Calculated properties

alpha-Ca3Al2N4 by r2SCAN + spin-orbit coupling => r2SCAN gap with the coupling 2.85 eV